compound & space group & system & theory & remark & result \\
\hline
In1 Pd3 Sn2 & Cmmm, no. 65 & - & r²SCAN & - & calculated band gap 0.00 eV \\
Ge5 Pb2 Si3 & R3m, no. 160 & - & DFT-LDA & - & DOS within ~0.2 eV of E$_{F}$ 0.095 states/eV per atom \\
Co2 P2 Zr1 & P$\bar{3}$m1, no. 164 & 1.5 GPa & mBEEF & - & V/N 13.6 Å³ per atom \\
Co1 Si2 Zr2 & C2/m, no. 12 & [100] axis strained uniaxially by -2% & r²SCAN & without LO-TO splitting & highest phonon wavenumber at q = 0 (without LO–TO splitting) 424 cm⁻¹ \\
TiGaAl & P4/nmm & - & vdW-DF-cx & - & DOS within ~0.2 eV of E$_{F}$ 0.532 states/eV per atom \\
Cu2 S2 Si1 Te1 & Imm2, no. 44 & 8 GPa & DFT-LDA & - & calculated minimum direct band gap 0.993 eV \\
Mg2 S2 Te3 Zn3 & R3m, no. 160 & - & r²SCAN & - & calculated minimum direct band gap 1.137 eV \\
TiCo2Al2 & I4/mmm & at 4 GPa & EAM (force field) & without LO-TO splitting & highest phonon wavenumber at q = 0 (without LO–TO splitting) 320 cm⁻¹ \\
Al5 Ga1 N5 P1 & R3, no. 146 & - & SG4 & - & conduction-band effective mass 0.25 m_e \\
Sr2Fe2OS2F2 & I4/mmm & - & HSE & - & net spin moment 0.89 μB per atom \\
Br4 Fr1 Rb3 & Cmmm, no. 65 & - & PET-MAD-S 1.6 (machine-learned potential) & - & V/N 44.9 Å³ per atom \\
SrIn5 & P6/mmm & +3.38% shear strain between [11-20] and [0001] & HSE & without LO-TO splitting & highest phonon wavenumber at q = 0 (without LO–TO splitting) 127 cm⁻¹ \\